DFT results

Calculations on a (01-12) slab of Sn<sub>4</sub>Ni<sub>3</sub> (space group #166) (Sn-terminated, with Sn beneath) with DFT (r2SCAN) yield a surface energy of 1.15 J/m2.
Calculations on an arsenic substitutional on sulfur (As<sub>S</sub>) in Ag<sub>3</sub>PS<sub>4</sub> (space group #31) (site 4b at 0.22 0.66 0.57, in the growth that favours it most) with r2SCAN with HSE06 band edges (remark: further charges may be stable) yield a formation energy with Fermi level at valence band top (charge 0) of 0.95 eV and a formation energy with Fermi level at valence band top (charge -1) of 2.08 eV.
Calculations on a sulfur substitutional on oxygen next to a lanthanum substitutional on hafnium (S<sub>O</sub>–La<sub>Hf</sub>) in m-HfO<sub>2</sub> with hybrid DFT (HSE06) (remark: the host may rearrange around La_Hf–S_O(+3); a level of La_Hf–S_O may be missing) yield a transition level above valence band (+3/+1) of 1.70 eV and a transition level below conduction band (+3/+1) of 3.99 eV.
With DFT (r2SCAN), we obtain for a (10-10) slab of NiAs-type CrTe (space group #194) (Te-terminated, with 2 Cr beneath) an outer atoms move out from slab middle (Te) of 0.00 Å.